Q: What does r2SCAN + T-matrix and Boltzmann transport give for a Zn_Al center in AlN ([defect] = 1×10²⁰ cm⁻³, q = -1, ignoring scattering from mobile carriers) (remark: this method missed its lab check on dopants that give free carriers)?
A: The average mass-only phonon-defect scattering rate at 2 THz is 0.26 ns⁻¹, the average mass-only phonon-defect scattering rate at 3 THz is 1.7 ns⁻¹, the average mass-only phonon-defect scattering rate at 4 THz is 7.8 ns⁻¹, the average mass-only phonon-defect scattering rate at 6 THz is 120 ns⁻¹, the average mass-only phonon-defect scattering rate at 8 THz is 58 ns⁻¹ and the average mass-only phonon-defect scattering rate at 12 THz is 50 ns⁻¹.

Q: What does r2SCAN+rVV10 give for a neutral Sn atom on Si's site in otherwise bare Si(001)-2×1 surface with a full top layer of Ge atoms (cell cross-section 2.36 nm² parallel to the surface)?
A: The mean length of the Sn atom's bonds to the host (in the ninth atomic layer) is 2.53 Å.

Task: estimate the r2SCAN-D4//ωB97X-D3(BJ) result for cleavage of the TiI2–O bond in gas-phase TiOI2 (remark: not checked against measurements).
Answer: dissociation energy at 0 K 6.79 eV

Q: What does harmonic transition-state theory on r2SCAN+rVV10//rev-vdW-DF2 give for SiFCH3* → SiCH3* + F* on W(110) (remark: the same calculation in rev-vdW-DF2 missed its lab check on barriers)?
A: The log10 k_fwd (s⁻¹) at 200 °C is 11.8, the log10 k_fwd (s⁻¹) at 300 °C is 12.0, the log10 k_fwd (s⁻¹) at 400 °C is 12.1 and the log₁₀(k_−1/s⁻¹), reverse step, per site with θ = 1 for each reacting adsorbate, T = 300 °C is 6.3.

Task: estimate the r²SCAN result for Ga migration by the vacancy mechanism in NiAl in Pm-3m (on Ni's site, paired with a vacancy of Ni) (remark: not checked against measurements).
Answer: impurity–vacancy binding energy (positive if attractive) 0.09 eV

Task: estimate the PBEsol ΔSCF on r2SCAN geometries result for a H_i center in beta-Si3N4 (charge -1, atom: N with 3 Si at 1.68 to 1.74 Å, 2.1 Å from the defect) (remark: such values missed their lab check).
Answer: N 1s BE shift referenced to the same crystallographic site in the pristine host -1.18 eV and N 1s core-level shift with respect to the site-averaged pristine bulk value -1.08 eV

Q: What does ωB97M-V//ωB97X-D3(BJ) give for the gas-phase dissociative electron attachment e⁻ + MoCl3(OEt) → MoCl2(OEt)⁻ + Cl (remark: not checked against measurements)?
A: The thermodynamic threshold (T = 0 K) is 1.60 eV.

Q: What does r2SCAN+rVV10 on rescaled rev-vdW-DF2 geometries give for Co in place of one Ta atom 2.2 Å below the Ta(110) surface (remark: the same calculation in rev-vdW-DF2 missed its lab check on pure metals; its moment differs between functionals, so its structure may too)?
A: The substitution energy relative to bulk Ta and ferromagnetic bulk Co is 0.30 eV.

Task: estimate the PBEsol on r2SCAN geometries result for the intrinsic-type stacking fault on the (111) plane of ZnSe in No. 216 (2% in-plane biaxial compression) (remark: not checked against measurements).
Answer: planar fault energy 13.4 mJ/m²

Task: estimate the transition-state theory with Eckart tunneling on r2SCAN-D4//ωB97X-D3(BJ) result for the gas-phase abstraction TaBr5 + CH3 → TaBr4 + CH3Br (remark: not checked against measurements; strong spin-orbit coupling is left out).
Answer: log10 of the high-pressure-limit rate constant (cm³ molecule⁻¹ s⁻¹) at 100 °C -14.5, log10 of the high-pressure-limit rate constant (cm³ molecule⁻¹ s⁻¹) at 200 °C -14.1, log10 of the high-pressure-limit rate constant (cm³ molecule⁻¹ s⁻¹) at 300 °C -13.8 and log10 of the high-pressure-limit rate constant (cm³ molecule⁻¹ s⁻¹) at 400 °C -13.6

Q: What does r2SCAN + Landauer transport give for the antiphase boundary on (0 1 1) with displacement vector 1/2[1 0 0] in fluorite CoSi2 (remark: this method missed its lab check on pure metals' clean boundaries)?
A: The ASR (area-specific resistance) is 1.28 fΩ m², the electron reflection coefficient R (mean) is 50.5 % and the area-normalized Landauer conductance is 0.3953 ×10¹⁵ S/m².

Task: estimate the r2SCAN+rVV10 result for titanium-doped ZrO2, antipolar orthorhombic phase (Pbca), dopant concentration 6.25% of cation sites (epitaxially strained to the (111) plane of the polar phase at -1% biaxial strain, in its own lowest-energy orientation, single Zr30Ti2O64 SQS) (remark: not checked against measurements).
Answer: shortest pseudocubic lattice parameter 5.000 Å, intermediate edge length of the pseudocubic cell 5.052 Å and longest pseudocubic lattice parameter 5.231 Å